Simulation summary

GaN (gallium nitride) (P63/mmc, #194), initially P63/mmc by PBE -> density ρ 5.939 g/cm^3, ⟨dNN⟩ 1.919 Å, cell parameter a 3.323 Å, cell length c 4.895 Å, shortest distance between gallium and a neighbouring atom 1.919 Å; vs experimental value: GaN (wurtzite, P63mc): density = 6.1 g/cm³ (300 K)